{"compound": "Ni4Cu3Zn", "space_group": "No. 139", "method": "PET-OMat-S (machine-learned potential)", "modulus of rigidity (Hill average) [GPa]": 46.90, "Young's modulus E in the Hill approximation [GPa]": 128.7, "elastic stiffness constant C11 [GPa]": 294.3, "elastic stiffness constant C12 [GPa]": 45.03, "elastic stiffness constant C13 [GPa]": 161.9, "elastic stiffness constant C33 [GPa]": 178.9}